{"compound": "orthorhombic RuTiP", "space_group": "Pnma", "method": "DFT-r2SCAN", "mean interband ε2 from 800 to 2500 nm": 27}
{"compound": "triclinic SnAu6Ca", "space_group": "P-1", "method": "DFT-r2SCAN", "reflectance (450 nm) [%]": 61, "reflectance (550 nm) [%]": 70, "reflectance (633 nm) [%]": 74, "reflectance (650 nm) [%]": 75}
{"compound": "monoclinic Zn3AgCa3", "space_group": "C2/m", "method": "DFT-r2SCAN", "absorption of a small sphere in water (400 to 700 nm) [μm²/μm³]": 34, "absorption of a small sphere in water (700 to 1350 nm) [μm²/μm³]": 3.7}
{"compound": "rhombohedral AuPt2Pd", "space_group": "R-3m", "method": "DFT-r2SCAN", "states at Fermi level with spin-orbit coupling [per eV per atom]": 1.22}
{"compound": "monoclinic PaAsS4", "space_group": "C2", "method": "r2SCAN+rVV10", "nearest neighbours (As–S) [Å]": 2.29, "nearest neighbours (Pa–S) [Å]": 2.62}
{"compound": "tetragonal Ga2Pd9Zr", "space_group": "P4/mmm", "method": "DFT-r2SCAN", "electrons per atom (filled shells, Ga 4p)": 1.9, "band centre from the Fermi level (filled shells, Ga 4p) [eV]": -3.78}
{"compound": "orthorhombic AgLaSrTeSe2", "space_group": "Cmcm", "method": "r2SCAN+rVV10", "mean Bader charge (Ag) [e]": 0.02, "mean Bader charge (Sr) [e]": 1.53, "mean Bader charge (La) [e]": 1.80, "mean Bader charge (Te) [e]": -1.00, "mean Bader charge (Se) [e]": -1.18}
{"compound": "triclinic NaBrO2·3H2O", "space_group": "P-1", "method": "r2SCAN + spin-orbit coupling", "valence spin splitting [meV]": 0.00, "valence spin splitting coefficient α [eV Å]": 0.00, "conduction spin splitting [meV]": 0.00, "conduction spin splitting coefficient α [eV Å]": 0.00}
{"compound": "Sc3Ru3GaGe2", "space_group": "P-62m", "method": "DFT-r2SCAN", "elastic constant (C11) [GPa]": 279, "elastic constant (C12) [GPa]": 115, "elastic constant (C13) [GPa]": 109, "elastic constant (C33) [GPa]": 213, "elastic constant (C44) [GPa]": 104}
{"compound": "VMo2S4", "space_group": "C2/m", "method": "r2SCAN + spin-orbit coupling", "orbital moments (spins along [0.35 −0.89 1], V) [μB]": -0.021, "orbital moments (spins along [0.35 −0.89 1], Mo) [μB]": -0.005, "orbital moments (spins along [−0.40 1 0.84], V) [μB]": -0.014, "orbital moments (spins along [−0.40 1 0.84], Mo) [μB]": -0.013}
{"compound": "tetragonal Pu2NaF6", "space_group": "I4/mmm", "method": "r2SCAN+U", "mean Bader basin volume (Na) [Å³]": 8.6, "mean Bader basin volume (Pu) [Å³]": 19.9, "mean Bader basin volume (F) [Å³]": 15.0}
{"compound": "tetragonal SnScLa", "space_group": "I4/mmm", "method": "DFT-r2SCAN", "bulk modulus [GPa]": 59}